At the r2SCAN level, iron(III) selenite (space group No. 176) shows a Fe spin magnetic moment ms of 3.84 Bohr magnetons.

According to GLLB-SC, the barium gallium tin selenide Ba₄Ga₄SnSe₁₂ (space group No. 114) (using the r2SCAN-rVV10 relaxed structure) has a theoretical lowest direct bandgap of 2.77 eV. Experiment gives it a band gap of 2.16 eV (tetragonal).